At the hybrid DFT (HSE06) level, BeLiN (space group P21/c) shows a theoretical smallest direct gap of 4.44 eV.
According to r²SCAN+U+rVV10, Mn4AsCl5 (space group P2/m) has a theoretical smallest direct gap of 2.13 eV.